Computed values

LDA on PBEsol geometries run on TaSi2 [P6222], antisite disorder, long-range order parameter 0.90, where 1 is ordered and 0 random finished: g(E_F), electronic density of states per atom at the Fermi level = 0.36 states/(eV atom), per-atom energy increase over the pristine crystal = 0.126 eV/atom
harmonic transition-state theory on RPBE//rev-vdW-DF2 run on reaction AlH2(acac)* → AlH(acac)* + H* on Al/Rh-terminated RhAl(110), acac: acetylacetonate finished: log10(k_1/s⁻¹), forward step, T = 200 °C = 12.3, log10(k_1/s⁻¹), forward step, T = 300 °C = 12.4, log10(k_1/s⁻¹), forward step, T = 400 °C = 12.6, log10 of the reverse rate constant in s⁻¹ at 300 °C, per site at unit coverages = 12.0, base-10 logarithm of the reactive sticking coefficient at 300 °C = 0.0
HSE06 run on α-quartz SiO2, carbon interstitial, charge +1, spin 1/2, about C1 symmetry, nucleus: O with 2 Si at 1.58 to 1.64 Å, 3.03 Å from the atom with the most spin (remark: a lower, rearranged state exists) finished: p-orbital spin population in the atom's PAW sphere = 0.018 electrons
harmonic transition-state theory on RPBE//rev-vdW-DF2 run on the reaction TiBr4* + H* → TiBr3* + HBr* on Si-terminated TiSi(210) (axes b < c < a) (remark: the barrier may be too low, as DFT didn't follow the whole path) finished: log10 of the forward rate constant in s⁻¹ at 200 °C, per site at unit coverages = -1.1, log10 of the forward rate constant in s⁻¹ at 300 °C, per site at unit coverages = 1.4, log10 of the forward rate constant in s⁻¹ at 400 °C, per site at unit coverages = 3.1, log10 of the reverse rate constant in s⁻¹ at 300 °C, per site at unit coverages = 5.7
ωB97X-D3(BJ) run on gaseous GeH2Et, name: ethyldihydridogermanium finished: Ge(center)–H(ligand) distance = 1.546 angstrom, Ge(center)–C(ligand) distance = 1.965 angstrom, bond angle ∠(C–Ge–H) = 110 °, H–Ge–H valence angle = 109 °
ωB97M-V//ωB97X-D3(BJ) run on LaCl2(NH3) + Cl⁺ dissociation channel of isolated LaCl3(NH3)⁺ (remark: not checked against measurements) finished: dissociation energy (T = 0 K) = 8.89 eV
RPBE-D3//r2SCAN+rVV10 run on NH3 on the clean rutile TiO2(110) surface, molecularly adsorbed at 0.87 per nm² (remark: depends on the slab's thickness) finished: E_ad (negative values indicate attraction to the surface) = -1.24 eV
r2SCAN+rVV10//rev-vdW-DF2 run on the reaction Mo(PhEt)* → Mo(cyclo[C(CHCH3)CHCHCHCHCH])* + H* on Mo(110), PhEt: ethylbenzene (remark: this method puts whole depositions too far uphill) finished: energy change of the surface reaction, each species adsorbed on its own = -0.67 eV
PBEsol on r2SCAN geometries run on extra In atom in fluorosilicate glass (SiOF) with 7% F, charge state +1, E_F at midgap, averaged over the lowest-energy site of each cell (remark: not checked against measurements; the glass is a bond-switching model) finished: solution energy relative to bulk In = 0.55 eV, solution energy relative to a free In atom = -2.18 eV
DD-RSH-CAM run on alpha-Si3N4, chromium interstitial finished: Cr–N nearest-neighbour bond length for charge +2 = 2.14 angstrom, Cr–N nearest-neighbour bond length for charge +1 = 2.28 angstrom, Cr–N nearest-neighbour bond length for charge -3 = 2.27 angstrom
LDA run on antiparallel 2L HfS2 at the AbC AcB → AbC BaC sliding midpoint, -2% equibiaxial strain, bottom-up stacking notation, uppercase anions (remark: not checked against measurements) finished: stacking energy ΔE_stack relative to the AbC AcB registry = 10.20 meV per unit cell, vertical distance between the nearest atomic planes of adjacent layers = 2.955 angstrom
rev-vdW-DF2 run on Al(acetylacetonato)(CH3)2 on a (10-11)-oriented Ru substrate, acac: acetylacetonate finished: minimum bond length from adsorbed-species aluminum to surface ruthenium = 2.55 angstrom, minimum bond length from adsorbed-species carbon to surface ruthenium = 2.12 angstrom, minimum bond length from adsorbed-species hydrogen to surface ruthenium = 1.89 angstrom, minimum bond length from adsorbed-species oxygen to surface ruthenium = 2.14 angstrom, r_max(Al–C), adsorbate-internal bonds = 2.49 angstrom, carbon–hydrogen bond length in the adsorbate = 1.18 angstrom
r2SCAN+rVV10 run on Si28B6P4O75 model of BPSG with three B and two P for every 14 Si, one triplet O2 molecule, most favorable site in one cell, center to nearest glass atom 2.84 Å before insertion, shortest contact after insertion 2.89 Å for O–O (remark: not checked against measurements; the glass is a bond-switching model; the search can miss sites where the gas takes an electron or reacts) finished: ΔE_sol (free gas → dissolved state, negative if exothermic) = -0.30 eV, ZPE correction to the solution energy = 0.03 eV
r2SCAN on r2SCAN+rVV10 geometries run on a-SiCN:H with 21 at.% H (modeled as Si46N32C26H28), reaction Si-N + HF → Si-F + H-N of one molecule with one Si-N bond, cleavage of one typical 1.79 Å bond between the attacked Si (bonded to 3 N, 1 C) and N (bonded to 3 Si, at 116° and 120° to the cleaved bond) (remark: barely checked against measurements; the glass is a bond-switching model; this glass's gap and easiest reactions may be those of defects; probably about 0.2 eV too low, to judge by coupled cluster on molecules; the attacked bond doesn't fully break; a higher saddle may lie on the way) finished: energy of the activated complex relative to the free gas and the bare glass = 0.95 eV, barrier to reaction from the molecule's energetically most favourable state beside the bond = 1.51 eV
r2SCAN ΔSCF run on alpha-Al2O3 [R-3c], Co on Al's site, charge 0, atom: O with 3 Al at 1.85 to 1.96 Å and 1 Co at 1.92 Å, 1.9 Å from the defect (remark: such values missed their lab check) finished: O 1s core-level shift relative to the perfect crystal = -0.29 eV, initial-state contribution to the O 1s core-level shift relative to the perfect crystal = 0.15 eV, final-state contribution to the O 1s core-level shift relative to the perfect crystal = -0.44 eV
LAK with a full core hole on r2SCAN geometries run on amorphous In-Ga-Zn oxide (In:Ga:Zn = 1:2:1), O atom (neighbours Ga at 1.88 Å (which has 4 O), Ga at 1.94 Å (4 O), In at 2.16 Å (5 O), Zn at 2.29 Å (4 O); 2.33 Å from the defect) at an O vacancy (charge +2; the missing O was bonded to 2 Ga and 1 Zn; nearest metals Zn at 2.2 Å, Ga at 2.3 Å, Ga at 2.3 Å, Ga at 3.0 Å and Ga at 3.2 Å), 1 eV broadening, energy scale calibrated to ZnO's measured peak (remark: not checked against measurements; a learned potential made the glass) finished: oxygen K-edge photoabsorption cross section at peak 1 of 2 = 1.39 Mb, maximum cross-section σ_max of O K-edge absorption peak 2 of 2 = 0.99 Mb